Calculated properties

When O on N's site in Sr3BN3 (P4/mmm) (site 1c at 0.5 0.5 0, in the growth that favours it most) is calculated with r2SCAN with HSE06 band edges (remark: further charges may be stable), the E_form (E_F at midgap) is -0.30 eV.